With r²SCAN+D3(BJ), we obtain for the monoclinic InAl2NAs2 (010) surface in Cm, monoclinic (7.5 Å thick layer) an E_vac − E_CBM of 3.7 eV.
With DFT (PBEsol), we obtain for the (010) surface of Cu2CdGeS3Se in Cm (7.8 Å film) an E_vac − E_CBM of 4.2 eV.
Calculations on the rhombohedral Ge2SeTe (11-20) surface in R3m, rhombohedral (6.1 Å thick layer) with r2SCAN meta-GGA yield an E_vac − E_CBM of 4.3 eV.
Calculations on the cubic TlTaF6 (110) surface in Fm-3m, cubic (10.0 Å thick layer) with HISS yield an E_vac − E_CBM of 3.0 eV.
With r²SCAN+D3(BJ), we obtain for a sheet of In2TeSe in P-3m1 (2 layers) an E_vac − E_CBM of 4.5 eV.
Calculations on the rhombohedral Na5HCl4 (11-20) surface in R-3m, rhombohedral (5.8 Å thick layer) with DFT (PBEsol) yield an E_vac − E_CBM of 1.8 eV.
Calculations on a (100) surface slab of Ba2TiSe4 (ca. 7 Å thick, in the ordered crystal's own setting) with r2SCAN meta-GGA (remark: doubtful: the smearing may have much effect on the result) yield an E_vac − E_CBM of 4.1 eV.
With r2SCAN meta-GGA, we obtain for the hexagonal SrPdTe (11-20) surface in P-6m2, hexagonal (6.9 Å thick layer) an E_vac − E_CBM of 3.3 eV.
With DFT (PBEsol), we obtain for the hexagonal Cd2ZnS3 (10-10) surface in P6_3mc, hexagonal (3.5 Å thick layer) an E_vac − E_CBM of 3.6 eV.
With r2SCAN meta-GGA, we obtain for the scheelite-type RbO4I (100) surface (9.0 Å thick layer) an E_vac − E_CBM of 4.8 eV.
Calculations on a free-standing 2D crystal of SnAt2 with HSE06 hybrid DFT yield an E_vac − E_CBM of 3.9 eV.
With WC, we obtain for the hexagonal LiBaP (11-20) surface in P6_3/mmc, hexagonal (6.7 Å thick layer) an E_vac − E_CBM of 2.8 eV.